Formula & Space group & Functional & Density [g/cm³] & Energy above competing phases [meV/atom] & Cohesive energy [eV/atom] \\
\hline
Cs$_2$MoCl$_6$ & I4/mmm & r2SCAN+rVV10 & 3.61 & -69 & 3.55 \\
Na2RuSbO6 & C2/m & r²SCAN & 5.30 & 58 & 4.35 \\